DFT results

According to r2SCAN, the Σ37 (743)[-111] symmetric tilt grain boundary in bcc Nb (remark: may depend on the cell's size) has a d_min(Nb-Nb) of 2.56 angstrom.